According to DFT (PBEsol), monoclinic AlIn2Ga5As7Sb in Pm has a mixing enthalpy with respect to Pm In3Ga5As7Sb and Pm Al3Ga5As7Sb of 6.723 meV atom⁻¹.